Computed values

We ran PBEsol on r2SCAN geometries on amorphous HfO<sub>2</sub> with one added Pt atom (charge state +1, E<sub>F</sub> at midgap, averaged over the lowest-energy site of each cell) (remark: not checked against measurements; a learned potential made the glass; the glass settled further in some cells) and found that its formation energy in the Pt-rich limit (bulk Pt reference) is 2.85 eV and its incorporation energy relative to an isolated Pt atom is -3.57 eV.
We ran r²SCAN on an O atom (bonded to 4 In; 2.98 Å from the defect) at an O vacancy holding one H (charge +1; as H on metal; the missing O was bonded to 4 In; nearest metals In at 2.3 Å, In at 2.4 Å, In at 2.5 Å, In at 2.6 Å and In at 3.5 Å) in amorphous In2O3 (remark: not checked against measurements; a learned potential made the glass; without the cell's charged background, about 0.2 eV higher per unit of positive charge; with the core hole its sign may differ) and found that its initial-state O 1s core-level shift (CLS) from the mean O binding energy in the defect-free film is 0.03 eV and its initial-state O 1s core-level binding energy shift relative to the same atom in the defect-free structure is -0.03 eV.
When Al(iPr-amd)(C2H5) adsorbed on Al/Cu-terminated θ-CuAl2(101) (iPr-amd: N,N'-diisopropylacetamidinate) is calculated with RPBE//rev-vdW-DF2 (remark: the same calculation in rev-vdW-DF2 missed its lab check), the formation energy w.r.t. Al(s) + CH<sub>4</sub>(g) + NH<sub>3</sub>(g) + H<sub>2</sub>(g) is 9.34 eV.
We ran r²SCAN on Al-for-Co substitution at the coincidence-site-lattice interface of CoSi<sub>2</sub>(111) (Si-terminated) and TaN(0001) (WC-type, Ta-terminated) (solute at an Co site, 1.1 Å from the interface plane, 0.86 nm² of interface per solute atom, matching 7:12 surface unit cells, rotated 10.9°, TaN at -2.2% and -2.2% strain) (remark: not checked against measurements; an idealized interface, with no sites tried inside the TaN) and found that its segregation energy from substitutional solution in the CoSi<sub>2</sub> bulk (negative when the solute is bound) is -0.49 eV.
We ran ωB97M-V/SMD//B3LYP-D4 with 12 explicit outer waters on the half-reaction [As(C<sub>2</sub>O<sub>4</sub>)(OH)<sub>4</sub>]⁻(aq) + 2 H⁺(aq) + 2 e⁻ → [As(C<sub>2</sub>O<sub>4</sub>)(OH)<sub>2</sub>]⁻(aq) + 2 H<sub>2</sub>O (ligand, in any protonation state: oxalate) (remark: the method's mean absolute error on like measurements is 0.19 V) and found that its standard reduction potential on the SHE scale is 0.50 V.
We ran one-shot HSE06 on r2SCAN+rVV10 orbitals and geometries on an antipolar o-Hf<sub>0.5</sub>Zr<sub>0.5</sub>O<sub>2</sub> (001) film (Pbca, freestanding, 6 cation layers thick) (hkl in the 10.0 × 5.2 × 5.1 Å setting, alternating-plane Hf/Zr ordering, unpassivated, 2 Y-substituted Hf sites and 1 O vacancy per 53 Å² cell, dopants in the first cation layer from the surface) (remark: the same calculation in r2SCAN+rVV10 missed its lab check; includes a lasting rearrangement of the host; includes a rearrangement of a face with the dopants in the middle) and found that its ΔE<sub>seg</sub> of Y from the middle of the slab (favorable if < 0) is -0.522 eV per Y.
We ran HSE06 on the (Ga<sub>Al</sub> + N<sub>O</sub>) complex in corundum (Al<sub>2</sub>O<sub>3</sub>) (charge 0, spin 1/2, about C1 symmetry, nucleus: Ga with 1 N at 1.89 Å and 5 O at 1.90 to 2.09 Å, part of the defect, 1.89 Å from the atom with the most spin) and found that its ⁶⁹Ga quadrupole coupling constant is -24.4 MHz, its η is 0.62, its Voronoi spin population of the atom is 0.003 electrons, its PAW-sphere s spin population of the atom is -0.005 electrons, its N<sub>p</sub>↑ − N<sub>p</sub>↓ in the atom's PAW sphere is -0.004 electrons and its atomic d spin population ρ<sub>d</sub> (PAW sphere) is 0.007 electrons.
We ran harmonic transition-state theory on rev-vdW-DF2 on IrCl3* → IrCl2* + Cl* on Si-terminated IrSi(011) (b < a < c) with 19.1 Ir nm⁻² preadsorbed (supercell area of 1.57 nm²) (remark: this method missed its lab check on clean surfaces' barriers; the surface itself rearranges; may be too fast, as any rise to the separated fragments isn't counted) and found that its log10 of the probability of reaction per surface impingement from the gas at 300 °C is 0.0.